- Ca$_3$AuAl$_3$Ge$_2$ (P31m), Pb$_{\mathrm{Al}}$, 1 out of 9: LDA mean density of states in a window of roughly ±0.4 eV centred on E$_F$ 0.253 states/eV per atom
- K$_3$OBr (P4/mbm), Vac$_{\mathrm{K}}^{0}$ (10-fold site), 30-atom simulation cell, with respect to the elemental phases: MACE-MPA-0 (machine-learned potential) formation energy 1.0 eV
- Fe$_3$Al$_2$Si$_3$ (P-1), Se$_{\mathrm{Si}}$ (11-fold site), 1 out of 12: r2SCAN a 4.587 Å, unit-cell parameter b 6.332 Å, unit-cell parameter c 7.467 Å, average nearest-neighbor distance at the 11-coordinate dopant site 2.565 Å, per-atom volume change ΔV/V$_0$ 1.932 %
- VNi7 (P-6m2), neutral Ni vacancy (site 1 of 3), 24-atom cell, Ni-rich: optB86b-vdW (remark: doubtful: it includes the strain energy of another functional's geometry) formation energy 1.5 eV